Simulation summary

## rhombohedral antimony(III) sulfide [R-3m]
revPBE+D3 results
G_H: 25.44 GPa
E_Hill: 61.92 GPa
C11: 97.11 GPa
C12: 25.71 GPa
C13: 20.80 GPa

## trigonal Ti4In2BO [P-3m1]
MACE-MPA-0 (machine-learned potential) results
G_H: 55.88 GPa
E_Hill: 146.1 GPa
C11: 178.4 GPa
C12: 90.65 GPa
C13: 91.72 GPa
C33: 247.1 GPa

## rhombohedral BiLaO3 [R3c], P = 5 GPa
CHGNet 0.3.0 (machine-learned potential) results
G_H: 22.37 GPa
E_Hill: 60.82 GPa
C11: 171.7 GPa
C12: 116.6 GPa
C13: 54.20 GPa
C33: 50.69 GPa

## monoclinic In6S2Se3Te4 [Cm]
PET-OMat-S+D3(BJ) (machine-learned potential) results
G_H: 12.97 GPa
E_Hill: 34.32 GPa

## rock-salt yttrium mononitride
DFT-PBE results
G_H: 120.8 GPa
E_Hill: 288.6 GPa
C11: 313.1 GPa
C12: 79.69 GPa
C44: 123.6 GPa

## tetragonal Na2Ag2SeTe [P4mm]
PBE+D3 results
G_H: 16.75 GPa
E_Hill: 43.85 GPa
C11: 66.09 GPa
C12: 17.19 GPa
C13: 29.31 GPa

## tetragonal Cd5S3Se2 [I-4m2]
PET-OMat-S (machine-learned potential) results
G_H: 16.85 GPa
E_Hill: 45.41 GPa
C11: 77.37 GPa
C12: 28.44 GPa
C13: 43.12 GPa
C33: 62.22 GPa

## monoclinic In4Al2N3Sb3 [Cm]
SevenNet-l3i5 (machine-learned potential) results
G_H: 12.17 GPa
E_Hill: 33.10 GPa

## wurtzite beryllium telluride
PET-MAD-S 1.6+D3(BJ) (machine-learned potential) results
G_H: 37.16 GPa
E_Hill: 91.55 GPa
C11: 111.8 GPa
C12: 35.02 GPa
C13: 22.31 GPa
C33: 128.8 GPa

## trigonal MgZn2N2 [P-3m1]
DFT-PBE results
G_H: 55.15 GPa
E_Hill: 144.4 GPa
C11: 241.2 GPa
C12: 96.80 GPa
C13: 80.42 GPa

## half-Heusler ZrPdSn
DFT-PBE results
remark: doubtful: the cell isn't fully relaxed
G_H: 56.38 GPa
E_Hill: 146.2 GPa
C11: 182.4 GPa
C12: 88.38 GPa
C44: 63.64 GPa
isotropic Poisson ratio (VRH): 0.296

## rhombohedral Ti4VN5 [R-3m]
MACE-MPA-0 (machine-learned potential) results
G_H: 143.2 GPa
E_Hill: 358.4 GPa
C11: 420.6 GPa
C12: 134.1 GPa
C13: 166.3 GPa
C33: 386.6 GPa